Simulation summary

sulfur atom in place of aluminum at the Σ5 [001](310) symmetric tilt grain boundary in L12 Al3Sc, A = 1.06 nm² per solute by DFT-PBEsol (remark: not checked against measurements) → segregation energy at the most stable site, relative to a substitutional site in bulk Al3Sc (negative = favorable segregation) -1.78 eV